First-principles data

Compound & Method & Remark & Result \\
\hline
amorphous Sb19Ge16S43Te22 & r2SCAN+rVV10 & a learned potential made the glass; this method failed its lab check; its conductivities tend to be low & κ$_{AF}$ at 100 K 0.129 W m⁻¹ K⁻¹; κ$_{AF}$ at 150 K 0.139 W m⁻¹ K⁻¹; κ$_{AF}$ at 200 K 0.144 W m⁻¹ K⁻¹; κ$_{AF}$ at 250 K 0.146 W m⁻¹ K⁻¹; κ$_{AF}$ at 400 K 0.149 W m⁻¹ K⁻¹; κ$_{AF}$ at 500 K 0.150 W m⁻¹ K⁻¹ \\
amorphous Si49Se51 & r2SCAN+rVV10 & a learned potential made the glass; this method failed its lab check; its conductivities tend to be low & κ$_{AF}$ at 100 K 0.153 W m⁻¹ K⁻¹; κ$_{AF}$ at 150 K 0.174 W m⁻¹ K⁻¹; κ$_{AF}$ at 200 K 0.186 W m⁻¹ K⁻¹; κ$_{AF}$ at 250 K 0.193 W m⁻¹ K⁻¹; κ$_{AF}$ at 400 K 0.203 W m⁻¹ K⁻¹; κ$_{AF}$ at 500 K 0.206 W m⁻¹ K⁻¹ \\
amorphous 56.1Ta$_{2}$O$_{5}$–30.8Nb$_{2}$O$_{5}$–13.1ZrO$_{2}$ (mol%) & r2SCAN+rVV10 & a learned potential made the glass; this method failed its lab check; its conductivities tend to be low & κ$_{AF}$ at 600 K 0.799 W m⁻¹ K⁻¹ \\
amorphous 71.7TiO$_{2}$–21.4ZrO$_{2}$–7Ta$_{2}$O$_{5}$ (mol%) & r2SCAN+rVV10 & a learned potential made the glass; this method failed its lab check; its conductivities tend to be low & κ$_{AF}$ at 600 K 1.25 W m⁻¹ K⁻¹ \\
amorphous C$_{75}$H$_{15}$Si$_{10}$ (mass density 2.399 g cm⁻³) & r2SCAN+rVV10 & a learned potential made the glass; this method failed its lab check; its conductivities tend to be low & κ$_{AF}$ at 100 K 0.405 W m⁻¹ K⁻¹; κ$_{AF}$ at 150 K 0.680 W m⁻¹ K⁻¹; κ$_{AF}$ at 200 K 0.920 W m⁻¹ K⁻¹; κ$_{AF}$ at 250 K 1.12 W m⁻¹ K⁻¹; κ$_{AF}$ at 400 K 1.50 W m⁻¹ K⁻¹; κ$_{AF}$ at 500 K 1.64 W m⁻¹ K⁻¹ \\
amorphous Sr50Zr50 oxide & r2SCAN+rVV10 & a learned potential made the glass; this method failed its lab check; its conductivities tend to be low & κ$_{AF}$ at 100 K 0.419 W m⁻¹ K⁻¹; κ$_{AF}$ at 150 K 0.552 W m⁻¹ K⁻¹; κ$_{AF}$ at 200 K 0.640 W m⁻¹ K⁻¹; κ$_{AF}$ at 250 K 0.700 W m⁻¹ K⁻¹; κ$_{AF}$ at 400 K 0.789 W m⁻¹ K⁻¹; κ$_{AF}$ at 500 K 0.815 W m⁻¹ K⁻¹ \\
amorphous Zn46In26Si15Ga13 oxide & r2SCAN+rVV10 & a learned potential made the glass; this method failed its lab check; its conductivities tend to be low & κ$_{AF}$ at 100 K 0.429 W m⁻¹ K⁻¹; κ$_{AF}$ at 150 K 0.546 W m⁻¹ K⁻¹; κ$_{AF}$ at 200 K 0.622 W m⁻¹ K⁻¹; κ$_{AF}$ at 250 K 0.673 W m⁻¹ K⁻¹; κ$_{AF}$ at 400 K 0.751 W m⁻¹ K⁻¹; κ$_{AF}$ at 500 K 0.775 W m⁻¹ K⁻¹ \\
amorphous As$_{25.7}$Ge$_{4.3}$Pb$_{11.4}$Se$_{58.6}$ & r2SCAN+rVV10 & a learned potential made the glass; this method failed its lab check; its conductivities tend to be low & κ$_{AF}$ at 600 K 0.154 W m⁻¹ K⁻¹ \\
amorphous 55HfO$_{2}$–45SiO$_{2}$ (mol%) & r2SCAN+rVV10 & a learned potential made the glass; this method failed its lab check; its conductivities tend to be low & κ$_{AF}$ at 100 K 0.313 W m⁻¹ K⁻¹; κ$_{AF}$ at 150 K 0.421 W m⁻¹ K⁻¹; κ$_{AF}$ at 200 K 0.501 W m⁻¹ K⁻¹; κ$_{AF}$ at 250 K 0.560 W m⁻¹ K⁻¹; κ$_{AF}$ at 400 K 0.666 W m⁻¹ K⁻¹; κ$_{AF}$ at 500 K 0.704 W m⁻¹ K⁻¹ \\
amorphous Zr37Al34Ta29 oxide & r2SCAN+rVV10 & a learned potential made the glass; this method failed its lab check; its conductivities tend to be low & κ$_{AF}$ at 600 K 1.07 W m⁻¹ K⁻¹ \\
amorphous 54.8ZnO–19Ga$_{2}$O$_{3}$–26.2SnO$_{2}$ (mol%) & r2SCAN+rVV10 & a learned potential made the glass; this method failed its lab check; its conductivities tend to be low & κ$_{AF}$ at 600 K 0.932 W m⁻¹ K⁻¹ \\
amorphous 31Ga$_{2}$O$_{3}$–24In$_{2}$O$_{3}$–45HfO$_{2}$ (mol%) & r2SCAN+rVV10 & a learned potential made the glass; this method failed its lab check; its conductivities tend to be low & κ$_{AF}$ at 100 K 0.425 W m⁻¹ K⁻¹; κ$_{AF}$ at 150 K 0.565 W m⁻¹ K⁻¹; κ$_{AF}$ at 200 K 0.665 W m⁻¹ K⁻¹; κ$_{AF}$ at 250 K 0.736 W m⁻¹ K⁻¹; κ$_{AF}$ at 400 K 0.849 W m⁻¹ K⁻¹; κ$_{AF}$ at 500 K 0.884 W m⁻¹ K⁻¹ \\
amorphous As$_{44}$Ga$_{20}$Se$_{36}$ & r2SCAN+rVV10 & a learned potential made the glass; this method failed its lab check; its conductivities tend to be low & κ$_{AF}$ at 100 K 0.152 W m⁻¹ K⁻¹; κ$_{AF}$ at 150 K 0.165 W m⁻¹ K⁻¹; κ$_{AF}$ at 200 K 0.170 W m⁻¹ K⁻¹; κ$_{AF}$ at 250 K 0.173 W m⁻¹ K⁻¹; κ$_{AF}$ at 400 K 0.176 W m⁻¹ K⁻¹; κ$_{AF}$ at 500 K 0.176 W m⁻¹ K⁻¹ \\
amorphous 56.5Al$_{2}$O$_{3}$–38.7MgO–4.8La$_{2}$O$_{3}$ (mol%) & r2SCAN+rVV10 & a learned potential made the glass; this method failed its lab check; its conductivities tend to be low & κ$_{AF}$ at 600 K 1.63 W m⁻¹ K⁻¹ \\
amorphous Si$_{78}$C$_{22}$ (mass density 2.515 g cm⁻³) & r2SCAN+rVV10 & a learned potential made the glass; this method failed its lab check; its conductivities tend to be low & κ$_{AF}$ at 100 K 0.403 W m⁻¹ K⁻¹; κ$_{AF}$ at 150 K 0.566 W m⁻¹ K⁻¹; κ$_{AF}$ at 200 K 0.665 W m⁻¹ K⁻¹; κ$_{AF}$ at 250 K 0.726 W m⁻¹ K⁻¹; κ$_{AF}$ at 400 K 0.810 W m⁻¹ K⁻¹; κ$_{AF}$ at 500 K 0.833 W m⁻¹ K⁻¹ \\
amorphous 64.5In$_{2}$O$_{3}$–17.3Ga$_{2}$O$_{3}$–18.2SiO$_{2}$ (mol%) & r2SCAN+rVV10 & a learned potential made the glass; this method failed its lab check; its conductivities tend to be low & κ$_{AF}$ at 100 K 0.422 W m⁻¹ K⁻¹; κ$_{AF}$ at 150 K 0.548 W m⁻¹ K⁻¹; κ$_{AF}$ at 200 K 0.634 W m⁻¹ K⁻¹; κ$_{AF}$ at 250 K 0.692 W m⁻¹ K⁻¹; κ$_{AF}$ at 400 K 0.781 W m⁻¹ K⁻¹; κ$_{AF}$ at 500 K 0.807 W m⁻¹ K⁻¹ \\